Computed values

Formula  Symmetry  System  Method  Highest phase-matchable effective SHG coefficient at 1064 nm [pm/V]  Phase-matched figure of merit d_eff²/n³ at 1064 nm [pm²/V²]  Powder d_eff (λ = 1064 nm) [pm/V]  Maximum SHG coefficient d for parallel pump and harmonic polarizations at 1064 nm [pm/V]
KBaBAs2O8  Cc  wavelength: 1064  at 1064 nm, r2SCAN carried to HSE06's gap by Miller's rule  0.00  0.00  0.89  1.475
2H-ZnS  -  wavelength: 1064  at 1064 nm, r2SCAN carried to HSE06's gap by Miller's rule  0.00  0.00  4.82  10.12
Ba₅Nb₂O₁₀  #36  wavelength: 1064  at 1064 nm, r2SCAN carried to HSE06's gap by Miller's rule  0.95  0.12  1.11  1.56
SrSiTeO6  P312  wavelength: 1064  at 1064 nm, r2SCAN carried to HSE06's gap by Miller's rule  2.12  0.82  1.634  2.37
BiO(IO3)  Pca21  wavelength: 1064  at 1064 nm, r2SCAN carried to HSE06's gap by Miller's rule  5.10  2.26  7.82  13.36